Calculated properties

La3Y2GaSe4 (Cm) by N12 (remark: doubtful: it includes the strain energy of another functional's geometry) -> excess enthalpy over a mechanical mixture of I4/m La5GaSe4 and I4/m Y5GaSe4 16.49 meV atom⁻¹